First-principles data

Compound & System & Method & Remark & Ga 2p core-level shift (CLS) from the mean Ga binding energy in the pristine film [eV] \\
\hline
amorphous InGaZnO$_4$ & Ga atom (with a share of the trapped electrons; neighbours O at 1.86, 1.90 and 1.94 Å; nearest metal Ga at 2.46 Å; 5.19 Å from the defect) at an O vacancy holding one H (charge -1; as H on metal; the missing O was bonded to 2 In and 2 Zn; nearest metals In at 2.0 Å, Zn at 2.0 Å, In at 2.5 Å, Zn at 2.8 Å and Ga at 3.6 Å) & r2SCAN ΔSCF & not checked against measurements; a learned potential made the glass; it may ionize in a larger cell; metals trap two of the electrons, and in HSE06 such forms are almost never as stable as charge +1; without the cell's charged background, about 0.2 eV higher per unit of positive charge & -0.81 \\